Formula  Symmetry  Case  Theory  Remark  Result
In_i in amorphous CaMgSi₂O₆  -  Fermi level at mid-gap  r2SCAN meta-GGA  not checked against measurements; a learned potential made the glass  thermodynamically stable charge state 1 e
an extra Rh atom in amorphous CaMgSi2O6  -  Fermi level at mid-gap  PBEsol on r²SCAN geometries  not checked against measurements; a learned potential made the glass; this method may prefer other sites  thermodynamically stable charge state 1 e
an extra Ag atom in amorphous ZrSiO4  -  Fermi level at mid-gap  HSE06 on r²SCAN geometries  not checked against measurements; a learned potential made the glass  thermodynamically stable charge state 1 e
cubic GaP  F4̄3m  lithium interstitial at the P-core 90-degree Shockley partial, Burgers vector 1/6⟨112⟩, line along ⟨110⟩, glide plane (111), core structure: glide set, with the double-period reconstruction, one defect per 15.4 Å of line  HSE06 on r²SCAN geometries  not checked against measurements  stable q (core site, EF − EV = Eg/2) -1 e; thermodynamically stable defect charge state in bulk, midgap Fermi level 1 e
extra Ca atom in PSG with P:Si = 1:8  -  Fermi level at mid-gap  r2SCAN meta-GGA  not checked against measurements; the glass is a bond-switching model; no lower charge was tried  thermodynamically stable charge state 0.00 e
an extra Ga atom in amorphous LaAlO3  -  Fermi level at mid-gap  HSE06 on r²SCAN geometries  not checked against measurements; a learned potential made the glass  thermodynamically stable charge state 3 e
cubic GaAs  F4̄3m  Sn_Ga substitutional defect in the Ga core of a 60° full dislocation, Burgers vector 1/2⟨110⟩, line along ⟨110⟩, glide plane (111), core structure: glide set, with a 5/7 ring and a single period, one defect per 16.0 Å of line  HSE06 on r²SCAN geometries  not checked against measurements  stable q (core site, EF − EV = Eg/2) -1 e; thermodynamically stable defect charge state in bulk, midgap Fermi level 1 e
Li_i in amorphous GeSe  -  Fermi level at mid-gap  HSE06 on r²SCAN geometries  not checked against measurements; a learned potential made the glass  thermodynamically stable charge state 1 e
single Rb impurity in porous organosilicate glass (SiCOH) with methyl groups numbering two-thirds of the Si atoms  -  Fermi level at mid-gap  r2SCAN meta-GGA  not checked against measurements; the glass is a bond-switching model  thermodynamically stable charge state 1 e
Au_i in amorphous Al₂O₃  -  Fermi level at mid-gap  r2SCAN meta-GGA  not checked against measurements; a learned potential made the glass  thermodynamically stable charge state 1 e
Ni_i in amorphous Nb₂O₅  -  Fermi level at mid-gap  DD-PBE0 on r²SCAN geometries  not checked against measurements; a learned potential made the glass  thermodynamically stable charge state 2 e
one extra Mg atom in a BPSG network with three B and two P to every 14 Si  -  Fermi level at mid-gap  DD-PBE0 on r²SCAN geometries  not checked against measurements; the glass is a bond-switching model; no lower charge was tried  thermodynamically stable charge state 2 e
hexagonal SiC  P6₃mc  P substituting for Si at the 90° Si-core basal Shockley partial, 4H polytype, Burgers vector 1/3⟨1-100⟩, line along ⟨11-20⟩, glide plane (0001), core structure: glide set, with the single-period reconstruction, one defect per 12.3 Å of line  HSE06 on r²SCAN geometries  not checked against measurements  stable q (core site, EF − EV = Eg/2) 1 e; thermodynamically stable defect charge state in bulk, midgap Fermi level 1 e; ε(+1/0) − E_VBM,bulk at the core 1.87 eV; ε(0/-1) − E_VBM,bulk at the core 2.06 eV
an extra Ge atom in silicon-rich hydrogenated amorphous silicon nitride (SiN:H) with 13% H  -  Fermi level at mid-gap  PBEsol on r²SCAN geometries  not checked against measurements; the glass is a bond-switching model; no lower charge was tried  thermodynamically stable charge state 0.00 e
an extra Sc atom in organosilicate glass (SiCOH) with one methyl group to each Si  -  Fermi level at mid-gap  PBEsol on r²SCAN geometries  not checked against measurements; the glass is a bond-switching model; a higher charge may be more stable  thermodynamically stable charge state 1 e
interstitial metal impurity, Sb, in hydrogenated amorphous Si with 10 at.% H  -  Fermi level at mid-gap  HSE06 on r²SCAN geometries  not checked against measurements; a learned potential made the glass; no lower charge was tried; the cell was lower at charge 0, which isn't counted  thermodynamically stable charge state 1 e
an extra Ir atom in organosilicate glass (SiCOH) with one methyl group to each Si  -  Fermi level at mid-gap  PBEsol on r²SCAN geometries  not checked against measurements; the glass is a bond-switching model  thermodynamically stable charge state 0.00 e
hexagonal AlN  P6₃mc  interstitial C at the threading mixed (a+c) dislocation, Burgers vector 1/3⟨11-23⟩, line along [0001], glide plane (1-100), lowest core structure found, one defect per 10.0 Å of line  HSE06 on r²SCAN geometries  not checked against measurements  stable q (core site, EF − EV = Eg/2) 0.00 e; thermodynamically stable defect charge state in bulk, midgap Fermi level 0.00 e; ε(+2/0) − E_VBM,bulk at the core 2.79 eV; ε(0/-1) − E_VBM,bulk at the core 3.10 eV; ε(-1/-2) − E_VBM,bulk at the core 3.53 eV; (+2/+1) transition level above the bulk valence band maximum for the defect in bulk material 2.06 eV
an extra Co atom in densified amorphous SiO2  -  Fermi level at mid-gap  PBEsol on r²SCAN geometries  not checked against measurements; the glass is a bond-switching model  thermodynamically stable charge state 1 e
an extra Ti atom in amorphous HfO2  -  Fermi level at mid-gap  HSE06 on r²SCAN geometries  not checked against measurements; a learned potential made the glass  thermodynamically stable charge state 4 e
Ir_i in amorphous HfAl₂O₅  -  Fermi level at mid-gap  PBEsol on r²SCAN geometries  not checked against measurements; a learned potential made the glass  thermodynamically stable charge state 1 e
single Pt atom inserted into an amorphous SiCN:H network with 39 at.% H  -  Fermi level at mid-gap  r2SCAN meta-GGA  not checked against measurements; the glass is a bond-switching model  thermodynamically stable charge state 0.00 e
palladium interstitial in hydrogenated silicon nitride glass (SiN:H), 20 at.% hydrogen  -  Fermi level at mid-gap  HSE06 on r²SCAN geometries  not checked against measurements; the glass is a bond-switching model; the guest binds to a flaw of the glass in some cells  thermodynamically stable charge state 0.00 e
Sr interstitial in amorphous SiBCN with an H content of 8%  -  Fermi level at mid-gap  r2SCAN meta-GGA  not checked against measurements; the glass is a bond-switching model; no lower charge was tried; the guest binds to a flaw of the glass in some cells  thermodynamically stable charge state 0.00 e
Pt_i in amorphous InGaZnO₄  -  Fermi level at mid-gap  r2SCAN meta-GGA  not checked against measurements; a learned potential made the glass  thermodynamically stable charge state 2 e
cubic BAs  F4̄3m  Ge substituting for As at the B core of a 30° Shockley partial, Burgers vector 1/6⟨112⟩, line along ⟨110⟩, glide plane (111), core structure: glide set, with its core atoms paired along the line, one defect per 13.5 Å of line  HSE06 on r²SCAN geometries  not checked against measurements  stable q (core site, EF − EV = Eg/2) -1 e; thermodynamically stable defect charge state in bulk, midgap Fermi level -1 e
cubic Si  Fd3̄m  Zr_i at the core of the undissociated screw dislocation, Burgers vector 1/2⟨110⟩, line along ⟨110⟩, core structure: glide set, reconstructed with a double period, one defect per 15.4 Å of line  HSE06 on r²SCAN geometries  not checked against measurements  stable q (core site, EF − EV = Eg/2) 0.00 e; thermodynamically stable defect charge state in bulk, midgap Fermi level 1 e; ε(+1/0) − E_VBM,bulk at the core 0.42 eV; (+3/+2) transition level above the bulk valence band maximum for the defect in bulk material 0.01 eV; (+2/+1) transition level above the bulk valence band maximum for the defect in bulk material 0.16 eV; (+1/0) transition level above the bulk valence band maximum for the defect in bulk material 0.95 eV
Ti_i in amorphous HfSiO₄  -  Fermi level at mid-gap  PBEsol on r²SCAN geometries  not checked against measurements; a learned potential made the glass  thermodynamically stable charge state 3 e
Ni_i in amorphous SnO₂  -  Fermi level at mid-gap  r2SCAN meta-GGA  not checked against measurements; a learned potential made the glass  thermodynamically stable charge state 3 e
an extra Sc atom in hydrogenated amorphous silicon carbide (SiC:H) with 42% H  -  Fermi level at mid-gap  r2SCAN meta-GGA  not checked against measurements; the glass is a bond-switching model; no lower charge was tried; charge or spin leaves the guest in some cells  thermodynamically stable charge state 0.00 e
cubic Ge  Fd3̄m  W substituting for Ge at the 90° Shockley partial, Burgers vector 1/6⟨112⟩, line along ⟨110⟩, glide plane (111), core structure: glide set, with the double-period reconstruction, one defect per 16.1 Å of line  HSE06 on r²SCAN geometries  not checked against measurements; an electronic state is unsure  stable q (core site, EF − EV = Eg/2) -1 e; thermodynamically stable defect charge state in bulk, midgap Fermi level 0.00 e; ε(0/-1) − E_VBM,bulk at the core 0.13 eV; ε(-1/-2) − E_VBM,bulk at the core 0.44 eV; (0/-1) transition level above the bulk valence band maximum for the defect in bulk material 0.74 eV
Ni interstitial in amorphous SiBCN with an H content of 8%  -  Fermi level at mid-gap  r2SCAN meta-GGA  not checked against measurements; the glass is a bond-switching model; the guest binds to a flaw of the glass in some cells  thermodynamically stable charge state 0.00 e